Computed values

Calculations on tetragonal Na3IrB (space group P4/nmm, no. 129) with r2SCAN yield a middle principal plasma frequency normalised by the highest of 1, a solar absorptance of a flat surface of 31 %, a visible light transmittance of a film 10 nm thick of 73 %, a plasmonic FOM (−Re ε/Im ε) at 633 nm of 1.47, a reflectivity R(λ = 633 nm) of 65 % and a reflectance difference between polarizations at 633 nm of 19 points.
With perturbation theory (r2SCAN), we obtain for monoclinic Cu2MgIn2S5 (space group Cm, no. 8) a clamped-ion permittivity ε∞ used for AMSET transport calculations of 7.3.